First-principles data

Crystal, System, Functional, Remark, Result
GeS2 glass, one NH3 molecule, transition-state theory on r2SCAN+rVV10, "not checked against measurements; a learned potential made the glass; may hold only below about 10^-7 Pa; uncertain by an order of magnitude or more; a real film may be far more permeable; in some cells one of the path's saddles is unconfirmed, so the barrier may be too low, or a lower path may be missing, or the barrier is only a lower bound for its path, or the top is approximate, as no saddle converged", "log10 permeability in mol/(m s Pa) at 25 °C (dilute-gas limit, median of 5 cells) -15.7"
"H-containing amorphous SiBCN (8 at.% H, simulated as Si28B24N54C8H10)", "one Xe atom, at one cell's bottleneck, in a ring of 4 Si, 4 B, 2 C and 6 N atoms, centred 1.2 Å from the nearest atom of the undisturbed glass, closest contact Xe to H 2.65 Å", transition-state theory on r2SCAN+rVV10, not checked against measurements; the glass is a bond-switching model; bonds of the glass change; uncertain by an order of magnitude or more; a real film may be far more permeable, base-10 logarithm of the gas permeability of that cell in mol/(m·s·Pa) at 25 °C in the dilute limit -71.4; base-10 logarithm of the gas permeability of that cell in mol/(m·s·Pa) at 200 °C in the dilute limit -50.4; base-10 logarithm of the gas permeability of that cell in mol/(m·s·Pa) at 400 °C in the dilute limit -39.7
amorphous SiO_x network with stoichiometry x = 1.5 (represented by Si44O66), "one He atom, at one cell's bottleneck, in a ring of 10 Si and 9 O atoms, centred 2.55 Å from the nearest atom of the undisturbed glass, closest contact He to O 2.58 Å", transition-state theory on r2SCAN+rVV10, not checked against measurements; the glass is a bond-switching model; uncertain by an order of magnitude or more; a real film may be far more permeable, base-10 logarithm of the gas permeability of that cell in mol/(m·s·Pa) at 25 °C in the dilute limit -13.7; base-10 logarithm of the gas permeability of that cell in mol/(m·s·Pa) at 200 °C in the dilute limit -13.4; base-10 logarithm of the gas permeability of that cell in mol/(m·s·Pa) at 400 °C in the dilute limit -13.2; base-10 logarithm of the gas permeability of that cell in mol/(m·s·Pa) at 900 °C in the dilute limit -12.9
Ga2O3 glass, one Ar atom, transition-state theory on r2SCAN on r2SCAN+rVV10 geometries, "not checked against measurements; a learned potential made the glass; uncertain by an order of magnitude or more; a real film may be far more permeable; in some cells a lower path may be missing, or the top is approximate, as no saddle converged, or one of the path's saddles is unconfirmed, so the barrier may be too low, or what the saddle joins is unconfirmed", "log10 permeability in mol/(m s Pa) at 25 °C (dilute-gas limit, median of 5 cells) -89.0; log10 permeability in mol/(m s Pa) at 200 °C (dilute-gas limit, median of 5 cells) -61.4; log10 permeability in mol/(m s Pa) at 400 °C (dilute-gas limit, median of 5 cells) -47.4"